GeTa5 [Cmmm, orthorhombic] / PET-OMAD-S (machine-learned potential) (remark: without LO-TO splitting) / highest-frequency Γ mode without LO–TO splitting 203 cm^-1
O10Sr4Ti3 [I4/mmm, tetragonal], (110)-plane biaxial strain: -1.6% / DFT-PBEsol (remark: without LO-TO splitting) / highest-frequency Γ mode without LO–TO splitting 776 cm^-1
HfInLiPd [F-43m, cubic] / SevenNet-l3i5 (machine-learned potential) (remark: without LO-TO splitting) / highest-frequency Γ mode without LO–TO splitting 333 cm^-1
N2OZr2 [C2/m, monoclinic] / PBEsol0 (remark: without LO-TO splitting) / highest-frequency Γ mode without LO–TO splitting 711 cm^-1
CdPS2Se [C2/m, monoclinic] / r2SCAN+D3(BJ) (remark: without LO-TO splitting) / highest-frequency Γ mode without LO–TO splitting 563 cm^-1
Al2GaN3 [Imm2, orthorhombic] / DFT-PBEsol (remark: without LO-TO splitting) / highest-frequency Γ mode without LO–TO splitting 712 cm^-1
AgCaMgSi2 [I-4m2, tetragonal], constrained to the CaAgZnSi2 lattice / DFT-HSE06 (remark: without LO-TO splitting) / highest-frequency Γ mode without LO–TO splitting 522 cm^-1
MgNbZn2 [Fm-3m] / MACE-MPA-0 (machine-learned potential) (remark: without LO-TO splitting) / highest-frequency Γ mode without LO–TO splitting 271 cm^-1